formula & space group & functional & result \\
\hline
Ga1 Ge1 Rh4 Zn2 & P4/mmm & r²SCAN & Bader partial charge averaged over Rh sites -0.55 e; Bader partial charge averaged over Zn sites 0.54 e; Bader partial charge averaged over Ga sites 0.65 e; Bader partial charge averaged over Ge sites 0.46 e \\
Pt7 Sr3 Zn2 & R-3m & r²SCAN & E_form -0.88 eV atom⁻¹ \\